| formula | system | method | remark | result |
|---|---|---|---|---|
| Si(100)-(2×1), with one NH2 and one H on each dimer, and every NH2 on the same side of the row | band of the Si-N stretch of NH2 bonded to Hf and Si (one mode per cell) at the reacting site after the step N-H* + HfCl4 → N-HfCl3* + HCl, 1.2 nm² cell | r2SCAN+rVV10 | the product may have lower forms | bond length averaged over the stretching bonds 1.832 Å; Cartesian harmonic force constant k coupling the two atoms along their bond 11.7 eV/Å²; portion of the band attributable to the stated motion 57 % |
| hydroxylated (101) face of α-cristobalite SiO₂ with 4.9 OH nm⁻² present as single silanols | band of the Si-O stretch of OH bonded to Si (mixed with the bend of OH bonded to Si; motion of the slab's own bonds; the lower in wavenumber of 2 such; 2 modes per cell) at the reacting site before the step O-MoCl4* + H2O → O-MoCl3(OH)* + HCl (earlier: MoCl5 binds at O-H and loses Cl as HCl), lateral cell size 1.6 nm² | r2SCAN+rVV10 | - | bond length averaged over the stretching bonds 1.626 Å; Cartesian harmonic force constant k coupling the two atoms along their bond 26.7 eV/Å²; portion of the band attributable to the stated motion 51 % |
| amorphous HfO2 with 6.7 F per nm² | band of the Hf-F stretch of F bonded to Hf (mixed with the antisymmetric Hf-O stretch of O bonded to three Hf; one mode per cell), 1.2 nm² cell | rev-vdW-DF2 | one small patch, and a learned potential made the glass | bond length averaged over the stretching bonds 1.906 Å |
| β-Si₃N₄(0001) with surface densities of 6.0 nm⁻² for NH₂ and 6.0 nm⁻² for NH | band of the symmetric N-H stretch of weakly hydrogen-bonded NH2 bonded to Si (one mode per cell) at the reacting site after the step N-MoCl4* + NH3 → N-MoCl3(NH2)* + HCl (earlier: MoCl5 binds at N-H and loses Cl as HCl; one surface proton had also moved), lateral cell size 1.5 nm² | rev-vdW-DF2 | the product may have lower forms | bond length averaged over the stretching bonds 1.024 Å |
| (2×1)-reconstructed Ge(100) surface with each dimer capped by one OH and one H and all OH on the same side of the row | band of the N-C stretch of CH3 bonded to N (mixed with the C-C stretch of CH3 bonded to C; skeletal bend at Hf bonded to three N and O; the lower in wavenumber of 2 such; one mode per cell) at the reacting site after the step O-H* + Hf(NEtMe)4 → O-Hf(NEtMe)3* + HNEtMe, lateral cell size 1.3 nm² | r2SCAN+rVV10 | the product may have lower forms | bond length averaged over the stretching bonds 1.453 Å; Cartesian harmonic force constant k coupling the two atoms along their bond 19.2 eV/Å²; portion of the band attributable to the stated motion 34 % |
| hydroxylated MgO(111), with 13.1 bridging OH per nm² | band of the Mo-O stretch of O bonded to three Mg and Mo (mixed with the skeletal bend at Mg bonded to six O; one mode per cell) at the reacting site after the step O-H* + MoO2Cl2 → O-MoO2Cl* + HCl, lateral cell size 0.9 nm² | r2SCAN+rVV10 | the product may have lower forms | bond length averaged over the stretching bonds 1.851 Å; Cartesian harmonic force constant k coupling the two atoms along their bond 22.1 eV/Å²; portion of the band attributable to the stated motion 58 % |
| a-Al₂O₃ (7.2 OH/nm²) | band of the antisymmetric Si-C stretch of CH3 bonded to Si (mixed with the rock of CH3 bonded to Si; 2 modes per cell) at the reacting site after the step O-H* + SiMe3(NMe2) → O-SiMe3* + HNMe2, lateral cell size 1.1 nm² | r2SCAN+rVV10 | one small patch, and a learned potential made the glass; the product may have lower forms | bond length averaged over the stretching bonds 1.872 Å; Cartesian harmonic force constant k coupling the two atoms along their bond 14.5 eV/Å²; portion of the band attributable to the stated motion 53 % |